Calculated properties

At the PBEsol level, the Nb(Hf) defect in Hf2Zr3Sb3 (hafnium zirconium antimonide) (P63/mcm) (1 in 8) shows a substitution energy of 0.3 eV.
According to TASK, Ba2ZnIn (Fm-3m) has a calculated band gap of 0.0 eV.